DFT results

| Compound | Symmetry | Theory | Result |
|---|---|---|---|
| ordered ZnGa$_{1.5}$Al$_{0.5}$ | P2$_1$/m | DFT-r2SCAN | distance between the nearest zinc and gallium atoms 2.51 Å; nearest-neighbour Ga–Ga distance 2.64 Å; distance between the nearest gallium and aluminum atoms 2.65 Å |
| Cs$_2$HfCl$_4$F$_2$ | C2/m | DFT-HSE06 | theoretical smallest valence-to-conduction band separation at the same k-point 5.78 eV; theoretical electronic band gap E$_g$ with SOC included 5.77 eV; theoretical minimum vertical band gap in the presence of SOC 5.77 eV |